Computed values

## monoclinic (P21/c) ZrO2 with Al on 12.5% of the cation sites and Ta on 12.5% of the cation sites, stress-free, one quasi-random Zr24Al4Ta4O64 cell
DFT (PBEsol) results
remark: not checked against measurements
shortest edge of the pseudocubic cell: 5.062 Å
middle edge of the pseudocubic cell: 5.098 Å
longest edge of the pseudocubic cell: 5.285 Å

## tetragonal P42/nmc ZrO2 with C substituting 3.12% of the cations, 0 GPa, Zr31CO64 quasirandom supercell, single configuration
DFT-LDA results
remark: not checked against measurements
shortest edge of the pseudocubic cell: 5.037 Å
middle edge of the pseudocubic cell: 5.037 Å
longest edge of the pseudocubic cell: 5.099 Å

## tetragonal P42/nmc Hf0.5Zr0.5O2, in-plane cell vectors of the polar phase's (111) plane scaled by -3% biaxial strain, own orientation of lowest energy, one special quasi-random Hf16Zr16O64 cell
r2SCAN+rVV10 results
remark: not checked against measurements; the tetragonal cell is distorted, and is tetragonal only on average
shortest edge of the pseudocubic cell: 5.121 Å
middle edge of the pseudocubic cell: 5.139 Å
longest edge of the pseudocubic cell: 5.355 Å

## polar Pca2₁ phase of Hf0.5Zr0.5O2 with 6.25 cat.% Ti, in-plane cell vectors of the polar phase's (111) plane scaled by +1% biaxial strain, own orientation of lowest energy, one special quasi-random Hf15Zr15Ti2O64 cell
r2SCAN meta-GGA results
remark: not checked against measurements
shortest edge of the pseudocubic cell: 5.047 Å
middle edge of the pseudocubic cell: 5.078 Å
longest edge of the pseudocubic cell: 5.299 Å